{"compound": "the gas-phase dissociative electron attachment e⁻ + SO2Br2 → SO2Br + Br⁻", "method": "ωB97M-V//ωB97X-D3(BJ)", "remark": "not checked against measurements", "thermochemical threshold at 0 K [eV]": -1.48}
{"compound": "gas-phase reaction AsMe2(NEtMe) → AsMe2 + NEtMe", "method": "a collision-limit estimate on PBE0-D3(BJ)", "remark": "not checked against measurements", "upper bound on log10(k∞/s⁻¹) at 200 °C": -4.8, "upper bound on log10(k∞/s⁻¹) at 300 °C": -0.5, "upper bound on log10(k∞/s⁻¹) at 400 °C": 2.5}
{"compound": "aqueous cleavage of the Si-Si bond of SiH(OSiH3)2-SiH3 (a cluster model of silicon's native oxide) by F⁻", "system": "3 further explicit waters, etchant at 1 mol/L, associative path", "method": "ωB97M-V/C-PCM//B3LYP-D4", "remark": "this method missed its lab check; the change with temperature is unreliable; B3LYP-D4 and ωB97M-V disagree, so the saddle may be misplaced", "common logarithm of the transition-state theory (TST) rate per bond per second in 1 molar etchant at 80 °C": 4.6}
{"compound": "H_S point defect in suspended monolayer 1T-HfS2", "method": "HSE06", "remark": "a carrier spreads over the cell; such sites, shapes and spins missed their lab check", "total spin moment, charge state 0 [μB]": 1, "dNN(H–Hf), q = 0 [angstrom]": 2.27, "net atomic charge of H from Bader analysis, charge state 0 [e]": -0.66}
{"compound": "monoclinic hafnium oxide", "space_group": "#14", "system": "vacancy–hydrogen defect pair (V(O)–H(i)), charge -1, on the O site with 4 Hf at 2.14 to 2.25 Å", "method": "r2SCAN", "remark": "such values missed their lab check", "O 1s BE shift vs. defect-free bulk in the initial-state approximation (single atom 3.1 Å from the defect centre, higher-valued of 2 environments at this distance) [eV]": -0.05, "initial-state EB(defective) − EB(pristine) for O 1s, averaged over 2 atoms 3.3 Å from the defect center [eV]": -0.12, "initial-state EB(defective) − EB(pristine) for O 1s, averaged over 2 atoms 4.0 Å from the defect center [eV]": -0.32}
{"compound": "gaseous SiH3(OEt)", "system": "name: ethoxysilane", "method": "ωB97X-D3(BJ)", "zero-point energy correction [eV]": 2.623}
{"compound": "gas-phase reaction RuCp(dmpd) + NH3 → RuCp(NH2) + Hdmpd", "system": "dmpd: 2,4-dimethylpentadienyl", "method": "PBE0-D3(BJ)", "remark": "not checked against measurements; the saddle lies below the separated products; the barrier from the reactants' complex may be much higher", "HTS − ΣH(separated reactants) at 298 K, one step [kJ mol⁻¹]": 86.1, "entropic term ΔS‡ of the one-step barrier at 298 K and 1 bar, measured from separated reactants [J/(mol K)]": -160}
{"compound": "a-Ta2O5 (4.7 OH/nm²)", "system": "reaction O-H* + Mo(C6H6)2 → O-Mo(C6H6)(C6H6·H)*, 1.27 nm² cell, gas at 10 Pa", "method": "transition-state theory on rev-vdW-DF2//r2SCAN+rVV10", "remark": "this method missed its lab check on sticking probabilities; a lower path may exist; a structure isn't fully relaxed; one patch of a glass that a learned potential made; the slab has a lower form", "lg(rf / s⁻¹) per site, reverse reaction excluded, T = 250 °C": -3.2}
{"compound": "a-In–Ga–Zn–O with cation ratio In:Ga:Zn = 2:1:1", "system": "In atom (bonded to 6 O; 3.14 Å from the defect) at interstitial H (charge -1; as a hydroxyl; nearest metals Ga at 2.4 Å, In at 2.7 Å, In at 2.9 Å, Zn at 2.9 Å and In at 3.1 Å)", "method": "LAK on r2SCAN geometries", "remark": "such values missed their lab check, which had only other elements; a learned potential made the glass; the structure isn't a minimum in HSE06; it may ionize in a larger cell; metals trap two of the electrons, and in HSE06 such forms are almost never as stable as charge +1; includes a lasting rearrangement of the glass", "¹¹⁵In nuclear quadrupole coupling constant (C_Q) [MHz]": 226}
{"compound": "clean Ru(0001) vs. SiOCH modelled as methylated a-SiO2 with 2.8 Si-CH3/nm² and 1.4 OH/nm²", "system": "initial uptake of (ethylcyclopentadienyl)(pyrrolyl)ruthenium after the inhibitor acetic acid (100 Pa; a full layer wherever it stays), precursor at 10 Pa", "method": "transition-state theory on r2SCAN+rVV10 (no better than guessing on published processes)", "remark": "this method missed its lab check on sticking probabilities; first steps on ideal surfaces, not a film's selectivity; one patch of a glass that a learned potential made; the slab may have a lower form; this approach missed its lab check on selectivity; uptake on Ru(0001) is rough; uptake on SiOCH may be too low", "log10 of the uptake rate ratio of Ru(0001) to SiOCH at 150 °C": -55.6, "log10 of the uptake rate ratio of Ru(0001) to SiOCH at 250 °C": -45.9, "log10 of the uptake rate ratio of Ru(0001) to SiOCH at 350 °C": -39.2}
{"compound": "decomposition of surface-bound RhCl2 to surface-bound RhCl and Cl on Rh(111) with 15.9 coadsorbed Si atoms per nm²", "system": "1.01 nm² cell", "method": "RPBE//rev-vdW-DF2", "remark": "a bond is so stretched that an adsorbate may be little more than its pieces", "barrier height from the adsorbed reactant to the transition state [eV]": 0.30}
{"compound": "gaseous ZnMe(Me-amd)", "system": "name: (N,N'-dimethylacetamidinato)(methyl)zinc", "method": "r2SCAN-D4//ωB97X-D3(BJ)", "remark": "not checked against measurements", "first vertical ionization energy [eV]": 7.32, "adiabatic ionization energy [eV]": 7.14}
{"compound": "inward diffusion of P at the Al-terminated γ-TiAl(110) surface", "system": "indices of the four-atom cell, 1.5 P atoms/nm², from its most stable site on the surface to that up to 2.15 Å deep", "method": "r2SCAN+rVV10 on rescaled rev-vdW-DF2 geometries", "remark": "not checked against measurements; the slab may have a lower magnetic state; the saddle leads to a state with a displaced host atom", "overall barrier height excluding zero-point energy [eV]": 2.31}
{"compound": "aqueous equilibrium [TaO(OH)4(H2O)]⁻ + C3H4O4 ⇌ [TaO(C3H2O4)(OH)2(H2O)]⁻ + 2 H2O", "system": "ligand, in any protonation state: malonate", "method": "ωB97M-V/C-PCM//B3LYP-D4 with no outer waters", "remark": "not checked against measurements, and ωB97M-V/SMD's mean absolute error on binding constants is 8.1 log units", "log10(Keq) at T = 25 °C": 12.7}
{"compound": "amorphous Si36N22C28H54 (SiCN:H, [H] = 39 at.%)", "system": "reaction Si-N + NH3 → Si-NH2 + H-N of one molecule with one Si-N bond, at one 1.72 Å bond picked as typical, with the attacked Si bonded to 3 N and 1 C, and the leaving N to 1 H and 2 Si at angles of 118° and 128° to the bond", "method": "PBE0-D3(BJ) on r2SCAN+rVV10 geometries", "remark": "the same calculation in r2SCAN+rVV10 missed its lab check on reaction energies; the glass is a bond-switching model; other bonds change too", "energy of reaction from the separated gas molecule and glass, negative when energetically favored [eV]": 0.75}
{"compound": "bare TiN(100)", "system": "Cl atom (in Cl3Si; bonded to Si) of reacted SiCl4 (split into Cl3Si (on Ti) and Cl (on Ti)), coverage 0.86 per nm²", "method": "r2SCAN ΔSCF on r2SCAN+rVV10 geometries", "remark": "its lab check passed, but had no case like this; other products may be lower; a charge-transfer final state, so the main line may lie higher", "Cl 2p3/2 binding energy (referenced to the Fermi level, calibrated to one measured line) [eV]": 199.78}